Calculated properties

crystal; space group; system; theory; volume [Å³/atom]
ordered CdS0.5Se0.5; R3m, #160; -2% biaxial strain in the (0001) plane; Stillinger-Weber (force field); 25.5
In2AlAs3; I-4m2; -1.2% biaxial strain in the (110) plane; GGA-PBE; 27.1